## amorphous-phase InGaZnO4, O atom (neighbours Ga at 1.87 Å (which has 4 O), Ga at 1.92 Å (4 O), In at 2.11 Å (5 O); 2.56 Å from the defect) at an O vacancy (charge +2; the missing O was bonded to 2 In and 2 Ga; nearest metals Ga at 2.2 Å, In at 2.3 Å, Ga at 2.3 Å, In at 2.7 Å and Zn at 3.0 Å), broadened by 1 eV, energy scale aligned to the experimental peak of ZnO
r²SCAN with half a core hole results
remark: not checked against measurements; a learned potential made the glass; includes a lasting rearrangement of the glass
O K-edge XANES peak height (absolute cross section, peak 1 of 4): 0.90 Mb
cross section at the 2nd of 4 maxima in the O K-edge NEXAFS: 0.86 Mb
photoabsorption cross-section σ at the 3rd of 4 O K-edge peaks: 1.00 Mb
cross section at the 4th of 4 maxima in the O K-edge XANES: 0.73 Mb

## non-crystalline In–Ga–Zn oxide with [In]:[Ga]:[Zn] = 5:1:3, O atom (neighbours In at 2.06 Å (which has 6 O), In at 2.07 Å (6 O), In at 2.10 Å (5 O)), no defects, quench #4, broadening = 1 eV, energy calibrated to expt. ZnO peak
r²SCAN with a full core hole results
remark: not checked against measurements; a learned potential made the glass
O K-edge XANES peak height (absolute cross section, peak 1 of 3): 0.96 Mb
cross section at the 2nd of 3 maxima in the O K-edge NEXAFS: 0.84 Mb
photoabsorption cross-section σ at the 3rd of 3 O K-edge peaks: 0.34 Mb

## non-crystalline In–Ga–Zn oxide with [In]:[Ga]:[Zn] = 2:1:1, O atom (neighbours Ga at 1.86 Å (which has 4 O), Ga at 1.87 Å (4 O), In at 2.12 Å (6 O)), no defects, quench #2, broadening = 1 eV, energy calibrated to expt. ZnO peak
r²SCAN with half a core hole results
remark: not checked against measurements; a learned potential made the glass
O K-edge XANES peak height (absolute cross section, peak 1 of 2): 1.31 Mb
cross section at the 2nd of 2 maxima in the O K-edge NEXAFS: 0.50 Mb

## non-crystalline In–Ga–Zn oxide with [In]:[Ga]:[Zn] = 1:3:2, O atom (neighbours Ga at 1.84 Å (which has 4 O), Ga at 1.86 Å (4 O), In at 2.16 Å (6 O)), no defects, quench #4, broadening = 1 eV, energy calibrated to expt. ZnO peak
LAK with a full core hole on r²SCAN geometries results
remark: not checked against measurements; a learned potential made the glass
O K-edge XANES peak height (absolute cross section, peak 1 of 4): 1.06 Mb
cross section at the 2nd of 4 maxima in the O K-edge NEXAFS: 1.05 Mb
photoabsorption cross-section σ at the 3rd of 4 O K-edge peaks: 0.55 Mb
cross section at the 4th of 4 maxima in the O K-edge XANES: 0.44 Mb

## amorphous In-Ga-Zn oxide (In:Ga:Zn = 5:1:6), mean spectrum of 8 random O atoms, defect-free, quenched sample 1, 1 eV broadening, energy scale calibrated to ZnO's measured peak
LAK with a full core hole on r²SCAN geometries results
remark: not checked against measurements; a learned potential made the glass
O K-edge XANES peak height (absolute cross section, peak 1 of 2): 0.96 Mb
cross section at the 2nd of 2 maxima in the O K-edge NEXAFS: 0.80 Mb

## amorphous In-Zn-O with In:Zn = 1:1, O atom (of a hydroxyl; neighbours In at 2.09 Å (which has 5 O), Zn at 2.21 Å (5 O), In at 2.24 Å (6 O); H at 1.005 Å; 1.0 Å from the defect) at interstitial H (charge +1; as a hydroxyl; nearest metals In at 2.5 Å, In at 2.7 Å, In at 2.7 Å, Zn at 2.8 Å and Zn at 2.9 Å), broadened by 1 eV, energy scale aligned to the experimental peak of ZnO
r²SCAN with a full core hole results
remark: not checked against measurements; a learned potential made the glass; includes a lasting rearrangement of the glass
absorption cross-section at the only O K-edge peak: 1.43 Mb

## amorphous In-Ga-O with In:Ga = 1:1, O atom (neighbours Ga at 1.95 Å (which has 3 O), In at 2.23 Å (6 O), In at 2.23 Å (6 O), In at 2.37 Å (6 O); 2.6 Å from the defect) at an O vacancy (charge 0; the missing O was bonded to 1 In and 2 Ga; nearest metals Ga at 1.7 Å, Ga at 1.7 Å, In at 2.5 Å, In at 2.9 Å and Ga at 3.2 Å), broadened by 1 eV, energy scale aligned to the experimental peak of ZnO
r²SCAN with a full core hole results
remark: not checked against measurements; a learned potential made the glass
O K-edge XANES peak height (absolute cross section, peak 1 of 2): 1.31 Mb
cross section at the 2nd of 2 maxima in the O K-edge NEXAFS: 0.74 Mb

## non-crystalline In–Ga–Zn oxide with [In]:[Ga]:[Zn] = 1:3:6, O atom (neighbours Ga at 1.84 Å (which has 4 O), Zn at 1.93 Å (4 O), Zn at 1.97 Å (4 O), Zn at 2.39 Å (5 O)), no defects, quench #1, broadening = 1 eV, energy calibrated to expt. ZnO peak
LAK with a full core hole on r²SCAN geometries results
remark: not checked against measurements; a learned potential made the glass
O K-edge XANES peak height (absolute cross section, peak 1 of 3): 1.20 Mb
cross section at the 2nd of 3 maxima in the O K-edge NEXAFS: 0.51 Mb
photoabsorption cross-section σ at the 3rd of 3 O K-edge peaks: 0.48 Mb